First-principles data

DFT (r2SCAN) predicts that an H atom (neighbours In at 1.80 Å (which has 5 O), In at 1.95 Å (5 O); nearest O at 2.52 and 2.75 Å) at an O vacancy holding one H (charge -1; as H on metal; the missing O was bonded to 2 In and 1 Zn; nearest metals In at 2.0 Å, In at 2.1 Å, Zn at 2.7 Å, Zn at 3.5 Å and In at 3.6 Å) in a-InGaZnO₄ at a low density of 5.53 g/cm³ (remark: such values missed their lab check, which had only other elements; a learned potential made the glass; it may ionize in a larger cell; metals trap two of the electrons, and in HSE06 such forms are almost never as stable as charge +1) has a ²H quadrupolar coupling constant (C_Q) of 0.079 MHz and an EFG asymmetry parameter η of 0.06.